crystal; symmetry; method; result
La2Te2S; #36; r2SCAN+rVV10; "rms displacement along one axis at 0 K (La) 0.038 Å; rms displacement along one axis at 0 K (Te) 0.041 Å; rms displacement along one axis at 0 K (S) 0.052 Å"
C2H10Li2N2O8S2; #15; r2SCAN+rVV10; "rms displacement along one axis at 0 K (Li) 0.082 Å; rms displacement along one axis at 0 K (C) 0.070 Å; rms displacement along one axis at 0 K (O) 0.067 Å; rms displacement along one axis at 0 K (N) 0.067 Å; rms displacement along one axis at 0 K (H) 0.136 Å; rms displacement along one axis at 0 K (S) 0.046 Å"
CrNbO4 (chromium niobium oxide); #109; r2SCAN+U; "rms displacement along one axis at 0 K (Cr) 0.036 Å; rms displacement along one axis at 0 K (Nb) 0.034 Å; rms displacement along one axis at 0 K (O) 0.053 Å"
CoSnO3 (cobalt tin oxide); #148; r2SCAN+U; "rms displacement along one axis at 0 K (Co) 0.040 Å; rms displacement along one axis at 0 K (Sn) 0.030 Å; rms displacement along one axis at 0 K (O) 0.053 Å"
CaAsP; Pm; r2SCAN meta-GGA; "rms displacement along one axis at 0 K (Ca) 0.052 Å; rms displacement along one axis at 0 K (As) 0.044 Å; rms displacement along one axis at 0 K (P) 0.053 Å"
YCo4B (yttrium cobalt boride); #191; r2SCAN meta-GGA; "rms displacement along one axis at 0 K (Y) 0.039 Å; rms displacement along one axis at 0 K (Co) 0.040 Å; rms displacement along one axis at 0 K (B) 0.058 Å"
Ba6ZrO8; Fm-3m; r2SCAN meta-GGA; "rms displacement along one axis at 0 K (Ba) 0.040 Å; rms displacement along one axis at 0 K (Zr) 0.034 Å; rms displacement along one axis at 0 K (O) 0.064 Å"
MnTa2Se4; C2/m; r2SCAN meta-GGA; "rms displacement along one axis at 0 K (Mn) 0.052 Å; rms displacement along one axis at 0 K (Ta) 0.030 Å; rms displacement along one axis at 0 K (Se) 0.038 Å"
Sr3P4 (strontium phosphide); #43; r2SCAN+rVV10; "rms displacement along one axis at 0 K (Sr) 0.043 Å; rms displacement along one axis at 0 K (P) 0.053 Å"
MoTeSe; R3m; r2SCAN+rVV10; "rms displacement along one axis at 0 K (Mo) 0.033 Å; rms displacement along one axis at 0 K (Te) 0.034 Å; rms displacement along one axis at 0 K (Se) 0.038 Å"
Co2FeAl; P4/mmm; r2SCAN meta-GGA; "rms displacement along one axis at 0 K (Co) 0.037 Å; rms displacement along one axis at 0 K (Fe) 0.037 Å; rms displacement along one axis at 0 K (Al) 0.046 Å"
syngenite K2Ca(SO4)2·H2O; -; r2SCAN meta-GGA; "rms displacement along one axis at 0 K (K) 0.064 Å; rms displacement along one axis at 0 K (Ca) 0.051 Å; rms displacement along one axis at 0 K (H) 0.138 Å; rms displacement along one axis at 0 K (S) 0.046 Å; rms displacement along one axis at 0 K (O) 0.069 Å"
paramelaconite (Cu4O3); -; r2SCAN meta-GGA; "rms displacement along one axis at 0 K (Cu) 0.047 Å; rms displacement along one axis at 0 K (O) 0.055 Å"
Mg2SeBr2; #166; r2SCAN+rVV10; "rms displacement along one axis at 0 K (Mg) 0.061 Å; rms displacement along one axis at 0 K (Se) 0.043 Å; rms displacement along one axis at 0 K (Br) 0.047 Å"
Rb2NaRhH6; P-3m1; r2SCAN meta-GGA; "rms displacement along one axis at 0 K (Rb) 0.057 Å; rms displacement along one axis at 0 K (Na) 0.075 Å; rms displacement along one axis at 0 K (Rh) 0.044 Å; rms displacement along one axis at 0 K (H) 0.147 Å"
Hf4AlC3 (hafnium aluminum carbide); #194; r2SCAN meta-GGA; "rms displacement along one axis at 0 K (Hf) 0.026 Å; rms displacement along one axis at 0 K (Al) 0.060 Å; rms displacement along one axis at 0 K (C) 0.050 Å"
Mn3Co4Al; I4/mmm; r2SCAN meta-GGA; "rms displacement along one axis at 0 K (Mn) 0.037 Å; rms displacement along one axis at 0 K (Co) 0.037 Å; rms displacement along one axis at 0 K (Al) 0.046 Å"
InTa7O19 (indium tantalum oxide); #188; r2SCAN meta-GGA; "rms displacement along one axis at 0 K (In) 0.040 Å; rms displacement along one axis at 0 K (Ta) 0.028 Å; rms displacement along one axis at 0 K (O) 0.057 Å"
BaCuInF7 (barium copper indium fluoride); #15; r2SCAN meta-GGA; "rms displacement along one axis at 0 K (Ba) 0.040 Å; rms displacement along one axis at 0 K (Cu) 0.045 Å; rms displacement along one axis at 0 K (In) 0.037 Å; rms displacement along one axis at 0 K (F) 0.068 Å"
MnAsSe4; #12; r2SCAN+rVV10; "rms displacement along one axis at 0 K (Mn) 0.043 Å; rms displacement along one axis at 0 K (As) 0.044 Å; rms displacement along one axis at 0 K (Se) 0.044 Å"
PbBrCl; #62; r2SCAN+rVV10; "rms displacement along one axis at 0 K (Pb) 0.044 Å; rms displacement along one axis at 0 K (Br) 0.052 Å; rms displacement along one axis at 0 K (Cl) 0.059 Å"
RbMnAs (rubidium manganese arsenide); #129; r2SCAN+rVV10; "rms displacement along one axis at 0 K (Rb) 0.051 Å; rms displacement along one axis at 0 K (Mn) 0.048 Å; rms displacement along one axis at 0 K (As) 0.044 Å"
6H-RbMgH3; -; r2SCAN meta-GGA; "rms displacement along one axis at 0 K (Rb) 0.049 Å; rms displacement along one axis at 0 K (Mg) 0.058 Å; rms displacement along one axis at 0 K (H) 0.147 Å"
Zn2FeRh3O8 (zinc iron rhodium oxide); #166; r2SCAN+U; "rms displacement along one axis at 0 K (Zn) 0.041 Å; rms displacement along one axis at 0 K (Fe) 0.041 Å; rms displacement along one axis at 0 K (Rh) 0.029 Å; rms displacement along one axis at 0 K (O) 0.050 Å"
Cu2MoSe4; P-42m; r2SCAN+rVV10; "rms displacement along one axis at 0 K (Cu) 0.049 Å; rms displacement along one axis at 0 K (Mo) 0.036 Å; rms displacement along one axis at 0 K (Se) 0.045 Å"
AgBS2; #161; r2SCAN meta-GGA; "rms displacement along one axis at 0 K (Ag) 0.059 Å; rms displacement along one axis at 0 K (B) 0.064 Å; rms displacement along one axis at 0 K (S) 0.060 Å"
BaMgMnTe3; Cmcm; r2SCAN+rVV10; "rms displacement along one axis at 0 K (Ba) 0.044 Å; rms displacement along one axis at 0 K (Mg) 0.070 Å; rms displacement along one axis at 0 K (Mn) 0.051 Å; rms displacement along one axis at 0 K (Te) 0.042 Å"
Zn3MnTe4 (zinc manganese telluride); #215; r2SCAN+rVV10; "rms displacement along one axis at 0 K (Zn) 0.051 Å; rms displacement along one axis at 0 K (Mn) 0.051 Å; rms displacement along one axis at 0 K (Te) 0.040 Å"
La2YInO6; P21/c; r2SCAN meta-GGA; "rms displacement along one axis at 0 K (La) 0.035 Å; rms displacement along one axis at 0 K (Y) 0.034 Å; rms displacement along one axis at 0 K (In) 0.032 Å; rms displacement along one axis at 0 K (O) 0.061 Å"
MnInMoF6; P-31c; r2SCAN+U; "rms displacement along one axis at 0 K (Mn) 0.052 Å; rms displacement along one axis at 0 K (In) 0.056 Å; rms displacement along one axis at 0 K (Mo) 0.044 Å; rms displacement along one axis at 0 K (F) 0.074 Å"
Cu2FeGeSe4; I-42m; r2SCAN meta-GGA; "rms displacement along one axis at 0 K (Cu) 0.053 Å; rms displacement along one axis at 0 K (Fe) 0.048 Å; rms displacement along one axis at 0 K (Ge) 0.042 Å; rms displacement along one axis at 0 K (Se) 0.043 Å"
Al2SbO6; #136; r2SCAN meta-GGA; "rms displacement along one axis at 0 K (Al) 0.045 Å; rms displacement along one axis at 0 K (Sb) 0.029 Å; rms displacement along one axis at 0 K (O) 0.051 Å"